Simulation summary

| formula | system | method | length of the new Sn-O bond in the product [Å] |
|---|---|---|---|
| hydroxylated monoclinic HfO2(-111), with 2.3 terminal OH and 2.3 bridging OH per nm² | reaction O-H* + SnCl4 → O-SnCl3* + HCl (first ligand exchange), 1.31 nm² cell | r2SCAN+rVV10 | 2.08 |